DFT results

Q: What does r²SCAN give for La4Y4Sc (0 0 1) (I4/mmm) (film 10.1 angstroms in thickness)?
A: The density of states within about 0.2 eV of the Fermi energy is 1.716 states/eV per atom.

Task: estimate the r²SCAN result for CaNbB4 (P6/mmm).
Answer: density of states within about 0.2 eV of the Fermi energy 0.312 states/eV per atom

Task: estimate the vdW-DF2 result for a (0001) film of Co3Zn2Ge2 (about 13 Å thick (on the ordered crystal's own axes), with Ag for the outermost Zn).
Answer: density of states within about 0.2 eV of the Fermi energy 0.728 states/eV per atom

Task: estimate the r²SCAN result for Mg3Au2Ag2 (10-11) (R-3m) (film 11.7 angstroms in thickness).
Answer: density of states within about 0.2 eV of the Fermi energy 0.339 states/eV per atom

Task: estimate the SG4 result for La4AuAg2Ga (R-3m).
Answer: density of states within about 0.2 eV of the Fermi energy 0.968 states/eV per atom

Task: estimate the r2SCAN+rVV10 result for a 2D form of Nb2CSe2 (R-3m) (number of layers: 2).
Answer: density of states within about 0.2 eV of the Fermi energy 0.230 states/eV per atom

Q: What does GGA-PBEsol give for the (001) surface of MnFeB3 (Cmcm) (5.9 Å film)?
A: The density of states within about 0.2 eV of the Fermi energy is 0.562 states/eV per atom, the spin polarization around the Fermi energy is -25.52 % and the largest atomic spin magnetic moment is 2.220 μB.

Task: estimate the r²SCAN result for Ca2Au6Sb (10-10) (P-3m1) (film 16.5 angstroms in thickness).
Answer: density of states within about 0.2 eV of the Fermi energy 0.331 states/eV per atom

Q: What does DFT-LDA give for CaPtAl2 (11-20) (R3m) (film 6.5 angstroms in thickness)?
A: The density of states within about 0.2 eV of the Fermi energy is 0.618 states/eV per atom.

Q: What does GGA-PBEsol give for ScNb2Si2 (1 0 0) (P4/mbm) (film 6.9 angstroms in thickness)?
A: The density of states within about 0.2 eV of the Fermi energy is 0.979 states/eV per atom.

Q: What does GGA-PBEsol give for NbCo4Al5 (1 1 0) (P4/mmm) (film 4.0 angstroms in thickness) (remark: doubtful)?
A: The density of states within about 0.2 eV of the Fermi energy is 1.218 states/eV per atom.

Task: estimate the r2SCAN+D3(BJ)-ATM result for the (101) surface of VPt (P4/mmm) (19.8 Å film).
Answer: density of states within about 0.2 eV of the Fermi energy 0.805 states/eV per atom

Q: What does HSE give for CoNiInSb (P21)?
A: The density of states within about 0.2 eV of the Fermi energy is 0.351 states/eV per atom.

Q: What does r²SCAN give for Pd2PtSn2 (1 0 0) (Cmc21) (film 4.3 angstroms in thickness)?
A: The density of states within about 0.2 eV of the Fermi energy is 0.596 states/eV per atom.

Task: estimate the optB88-vdW result for the (11-20) surface of IrRhCoCu (P3m1) (4.0 Å film).
Answer: density of states within about 0.2 eV of the Fermi energy 1.351 states/eV per atom, spin polarization around the Fermi energy -15.89 % and largest atomic spin magnetic moment 1.821 μB

Task: estimate the DFT-LDA result for the (10-11) surface of Ni3Sn2 (R-3m) (8.8 Å film).
Answer: density of states within about 0.2 eV of the Fermi energy 0.756 states/eV per atom

Q: What does r²SCAN give for AgPSe (1 0 0) (Pnma) (film 12.3 angstroms in thickness)?
A: The density of states within about 0.2 eV of the Fermi energy is 0.143 states/eV per atom.

Task: estimate the MVS result for Si2CGe (0 1 0) (C2/m) (film 5.3 angstroms in thickness).
Answer: density of states within about 0.2 eV of the Fermi energy 0.258 states/eV per atom

Task: estimate the r²SCAN result for PdCu2 (0 0 1) (I4/mmm) (film 4.5 angstroms in thickness).
Answer: density of states within about 0.2 eV of the Fermi energy 0.387 states/eV per atom

Task: estimate the HISS result for the (110) surface of Ba5AuAg4 (P4/mmm) (8.5 Å film).
Answer: density of states within about 0.2 eV of the Fermi energy 0.825 states/eV per atom

Task: estimate the GGA-PBEsol result for Y2RuCo (1 1 0) (Fm-3m) (film 7.1 angstroms in thickness).
Answer: density of states within about 0.2 eV of the Fermi energy 1.297 states/eV per atom, spin polarization around the Fermi energy -51.53 % and largest atomic spin magnetic moment 0.898 μB

Q: What does r2SCAN+D3(BJ)-ATM give for the (11-20) surface of SrRh2O6 (P-31m) (7.8 Å film)?
A: The density of states within about 0.2 eV of the Fermi energy is 0.224 states/eV per atom, the spin polarization around the Fermi energy is -91.06 % and the largest atomic spin magnetic moment is 0.481 μB.

Q: What does r²SCAN give for Zr2MnRh (1 1 0) (P4/mmm) (film 11.3 angstroms in thickness)?
A: The density of states within about 0.2 eV of the Fermi energy is 0.792 states/eV per atom, the spin polarization around the Fermi energy is -32.32 % and the largest atomic spin magnetic moment is 3.549 μB.

Task: estimate the r²SCAN result for RbKPt2O4 (0 1 0) (Amm2) (film 11.8 angstroms in thickness).
Answer: density of states within about 0.2 eV of the Fermi energy 0.527 states/eV per atom